formula & space group & system & functional & remark & E_form [eV] \\
\hline
tetragonal PdPt₅GeSi₅ & #99 & neutral Pt-site vacancy (VPt) (site 5 of 5), 48-atom cell, from the pure elements & DFT-PBEsol & - & 2.24 \\
TaSnS2 & P63/mmc & neutral O interstitial, 32-atom cell, from the pure elements & DFT-PBE & - & -1.68 \\
CoPdTe4 & P2/m & neutral Te vacancy (next to 2 Co and 1 Pd), under -1.6% of biaxial strain in the (001) plane ({10-10} on the underlying hexagonal axes), 24-atom cell, from the pure elements & DFT (LDA) & - & 1.97 \\
2H-WSe2 & P63/mmc & neutral Se vacancy, 24-atom cell, Se-rich & PET-OMat-S+D3(BJ) (machine-learned potential) & - & 3.43 \\
hexagonal LaPd₅ & #191 & neutral Pd-site vacancy (VPd) (8-fold site), 36-atom cell, La-rich & r2SCAN+SOC & doubtful: it includes the strain energy of another functional's geometry & 0.50 \\
trigonal ordered MoSe₁.₅Te₀.₅ & #156 & neutral Te self-interstitial (Teᵢ), 24-atom cell, from the pure elements & DFT (LDA) & doubtful: it includes the strain energy of another functional's geometry & 3.59 \\
rhombohedral SnGeSSe & #160 & neutral Ge-site vacancy (VGe), 28-atom cell, from the pure elements & DFT (LDA) & doubtful: it includes the strain energy of another functional's geometry & 0.71 \\
orthorhombic NbMo & #65 & neutral Nb-on-Mo antisite (NbMo), 32-atom cell, Mo-rich & rev-vdW-DF2 & doubtful: it includes the strain energy of another functional's geometry & 0.24 \\